According to RPBE at r²SCAN's lattice, the C–Y complex (C_O–Y_Hf) in polar orthorhombic HfO2 in #29 (q = +1, 3-coordinate O site, point group C1) has an average distance between the defect C atom and 2 neighboring O atoms of 1.523 angstrom.
According to RPBE at r²SCAN's lattice, the C–Ga complex (C_O–Ga_Zr) in baddeleyite (ZrO2) (q = +2, 3-coordinate O site, point group C1) has an average distance between the defect C atom and 2 neighboring O atoms of 1.344 angstrom.